an isolated V⁰–Pd⁰ atom pair (lowest-energy electronic state found) was studied in scalar-relativistic r²SCAN, where its energy of the second-lowest electron configuration found relative to the lowest at r = 0.45 Å equals 0.46 eV, its energy of the second-lowest electron configuration found relative to the lowest at r = 0.5 Å equals 0.21 eV, its energy of the second-lowest electron configuration found relative to the lowest at r = 0.6 Å equals 0.54 eV, its energy of the second-lowest electron configuration found relative to the lowest at r = 0.7 Å equals 0.46 eV, its energy of the second-lowest electron configuration found relative to the lowest at r = 0.8 Å equals 0.78 eV and its energy of the second-lowest electron configuration found relative to the lowest at r = 0.9 Å equals 0.58 eV.
an isolated pair of neutral Ba atoms (lowest electronic state found) was studied in scalar-relativistic r²SCAN, where its energy of the second-lowest electron configuration found relative to the lowest at r = 1 Å equals 0.30 eV, its energy of the second-lowest electron configuration found relative to the lowest at r = 1.1 Å equals 0.24 eV, its energy of the second-lowest electron configuration found relative to the lowest at r = 1.2 Å equals 0.10 eV, its energy of the second-lowest electron configuration found relative to the lowest at r = 1.4 Å equals 0.11 eV, its energy of the second-lowest electron configuration found relative to the lowest at r = 1.5 Å equals 0.40 eV and its energy of the second-lowest electron configuration found relative to the lowest at r = 1.6 Å equals 0.20 eV.
Within scalar-relativistic r²SCAN, an isolated As⁰–Nb⁰ atom pair (lowest-energy electronic state found) is found to have an energy of the second-lowest electron configuration found relative to the lowest at r = 0.3 Å of 0.71 eV, an energy of the second-lowest electron configuration found relative to the lowest at r = 0.35 Å of 0.57 eV, an energy of the second-lowest electron configuration found relative to the lowest at r = 0.4 Å of 0.90 eV, an energy of the second-lowest electron configuration found relative to the lowest at r = 0.45 Å of 0.12 eV, an energy of the second-lowest electron configuration found relative to the lowest at r = 1 Å of 0.57 eV and an energy of the second-lowest electron configuration found relative to the lowest at r = 1.1 Å of 0.28 eV.
an isolated Cl⁰–Os⁰ atom pair (lowest-energy electronic state found) was studied in scalar-relativistic r²SCAN, where its energy of the second-lowest electron configuration found relative to the lowest at r = 1.4 Å equals 0.12 eV, its energy of the second-lowest electron configuration found relative to the lowest at r = 1.5 Å equals 0.38 eV, its energy of the second-lowest electron configuration found relative to the lowest at r = 1.6 Å equals 0.57 eV, its energy of the second-lowest electron configuration found relative to the lowest at r = 1.8 Å equals 0.67 eV and its energy of the second-lowest electron configuration found relative to the lowest at r = 2 Å equals 0.47 eV.
Within scalar-relativistic r²SCAN, an isolated C⁰–Cr⁰ atom pair (lowest-energy electronic state found) is found to have an energy of the second-lowest electron configuration found relative to the lowest at r = 0.45 Å of 0.48 eV, an energy of the second-lowest electron configuration found relative to the lowest at r = 0.5 Å of 0.20 eV, an energy of the second-lowest electron configuration found relative to the lowest at r = 0.6 Å of 0.93 eV, an energy of the second-lowest electron configuration found relative to the lowest at r = 0.7 Å of 0.10 eV, an energy of the second-lowest electron configuration found relative to the lowest at r = 0.8 Å of 0.23 eV and an energy of the second-lowest electron configuration found relative to the lowest at r = 0.9 Å of 0.54 eV.
Within scalar-relativistic r²SCAN, an isolated Cl⁰–I⁰ atom pair (lowest-energy electronic state found) is found to have an energy of the second-lowest electron configuration found relative to the lowest at r = 0.25 Å of 0.94 eV, an energy of the second-lowest electron configuration found relative to the lowest at r = 0.3 Å of 0.61 eV, an energy of the second-lowest electron configuration found relative to the lowest at r = 0.35 Å of 0.20 eV, an energy of the second-lowest electron configuration found relative to the lowest at r = 0.5 Å of 0.72 eV, an energy of the second-lowest electron configuration found relative to the lowest at r = 0.6 Å of 0.20 eV and an energy of the second-lowest electron configuration found relative to the lowest at r = 0.9 Å of 0.15 eV.
an isolated P⁰–Cs⁰ atom pair (lowest-energy electronic state found) was studied in scalar-relativistic r²SCAN, where its energy of the second-lowest electron configuration found relative to the lowest at r = 2.2 Å equals 0.64 eV, its energy of the second-lowest electron configuration found relative to the lowest at r = 2.4 Å equals 0.22 eV and its energy of the second-lowest electron configuration found relative to the lowest at r = 2.6 Å equals 0.60 eV.
an isolated As⁰–Pd⁰ atom pair (lowest-energy electronic state found) was studied in scalar-relativistic r²SCAN, where its energy of the second-lowest electron configuration found relative to the lowest at r = 0.3 Å equals 0.75 eV, its energy of the second-lowest electron configuration found relative to the lowest at r = 0.5 Å equals 0.74 eV, its energy of the second-lowest electron configuration found relative to the lowest at r = 0.8 Å equals 0.58 eV, its energy of the second-lowest electron configuration found relative to the lowest at r = 0.9 Å equals 0.75 eV, its energy of the second-lowest electron configuration found relative to the lowest at r = 1 Å equals 0.44 eV and its energy of the second-lowest electron configuration found relative to the lowest at r = 1.2 Å equals 0.86 eV.